crystal & space group & functional & energy offset ΔE to the next same-spin valence band [eV] \\
\hline
K4 O4 Re1 & C2/m & r2SCAN meta-GGA & 2.02 \\
K2 Np1 S4 Tl1 & P2/m & r2SCAN+rVV10 & 0.07 \\
Cs2AgCdF6 & I4/mmm & r2SCAN meta-GGA & 0.11 \\
Ag1 Cr1 Se2 & R3m & r2SCAN meta-GGA & 0.00 \\
Na2 Np1 S6 Sr3 & C2/m & r2SCAN+rVV10 & 0.00 \\
Cr1 F8 In2 Ti1 & P-1 & r2SCAN+U+rVV10 & 0.08 \\
Cs2NaYbBr6 & Fm-3m & r2SCAN+rVV10 & 0.00 \\
AcAg2O4 & C2/c & r2SCAN meta-GGA & 0.91 \\